[r2SCAN + one-dimensional multiphonon theory with HSE06 coupling] beta-Si3N4 [P63/m], Fe on Si's site, net spin 5 μB at charge -1 and 4 μB at charge -2 (remark: other routes probably dominate; such values missed their lab check badly, and real capture can be far faster): electron trapping cross-section at 300 K, direct multiphonon mechanism, trap charge -1 before capture = 3.8e-21 cm²
[RPBE//PBE0-D3(BJ)] gas-phase reaction Al(CH3)F2 → Al(CH3)F + F (remark: not checked against measurements): reaction enthalpy at 298 K = 624.4 kJ mol⁻¹
[B2GP-PLYP-D3(BJ)//ωB97X-D3(BJ)] loss of Cl⁻ from SiCl₂(AsH₃) on gas-phase electron attachment to leave neutral SiCl(AsH₃) (remark: not checked against measurements): thermochemical threshold Eth(0 K) = 0.66 eV
[PBEsol ΔSCF on r2SCAN+rVV10 geometries] α-cristobalite SiO2(101) with 4.9 single silanols per nm², C atom (in C6H19HfInN3O2; bonded to 3 H and N; 4.9 Å above the adsorbate-free surface's top heavy atom; one of 5 alike) of the adsorbed product of the step In-O-H* + Hf(NMe2)4 → In-O-Hf(NMe2)3* + HNMe2 (earlier: InMe3 binds at O-H and loses Me as CH4, then H2O replaces the grafted group's Me with OH, releasing CH4 (twice)), coverage 0.61 per nm² (remark: not checked against measurements; the product may have lower forms): C 1s binding energy shift relative to C bonded to 3 H and one N in gas-phase TDMAH = 0.81 eV
[HISS] Cl interstitial in an amorphous In-Zn mixed oxide (In:Zn = 2:1 by moles of metal), at a site where it is a chloride anion at net charge -1, Cl bound to neighboring Zn at 2.43 Å and In at 2.55 Å, electron chemical potential at the CBM, μ_Cl = ½μ(Cl₂) (remark: a learned potential made the glass; not checked against measurements; one site in one model): formation energy of the defect in the -1 charge state = -0.90 eV
[ωB97M-V//ωB97X-D3(BJ)] gaseous HfH2Cl⁻, singlet, anion of: chlorodihydridohafnium (remark: spin-contaminated): relative electronic energy of the triplet (singlet = 0) = 0.24 eV
[rev-vdW-DF2] CO* on Rh(111) at a CO precoverage of 6.0 nm⁻², surface cell area 1.01 nm²: d(C_ads–Rh_surf), shortest = 1.85 angstrom, internal C-O bond length of the adsorbate = 1.15 angstrom
[B2GP-PLYP-D3(BJ)//ωB97X-D3(BJ)] gas-phase DI process e⁻ + Mo(CO)₂(PH₃) → 2e⁻ + Mo(CO)(PH₃)⁺ + CO (remark: not checked against measurements): thermochemical threshold Eth(0 K) = 8.81 eV